Simulation summary

S at the fcc Cu Σ13 (510)[001] symmetric tilt boundary, most stable site, one solute atom per 0.98 nm² by r2SCAN => minimum S-Cu distance from the solute 2.26 angstrom, q_Bader of the S solute -0.78 e, S solute Voronoi volume 12.5 Å^3